CrB-type ZrSi(101) slab
functional: DFT-r2SCAN
surface energy σ: 1.63 J m⁻²

La4TeS3(10-13) slab (P63/mmc, #194)
functional: DFT-r2SCAN
surface energy σ: 0.90 J m⁻²

Ag16Ge7O20(PO4) (P1, #1), (1-11) surface
functional: DFT-r2SCAN
surface energy σ: 0.55 J m⁻²

Pt2Cd(111) slab (Fd-3m, #227)
functional: r2SCAN+rVV10
surface energy σ: 1.50 J m⁻²